DFT results

r2SCAN meta-GGA run on monoclinic hafnium dioxide in No. 14, Mg_Hf–Si_Hf pair (remark: some electrons of Mg_Hf–Si_Hf(-4) may be the host's own; Mg_Hf–Si_Hf(-4) may not be converged; some electrons of Si_Hf(-2) may be the host's own) finished: binding energy of the complex ((Mg_Hf–Si_Hf)[4−] formed from Mg_Hf[2−] + Si_Hf[2−], positive means attraction) = -0.30 eV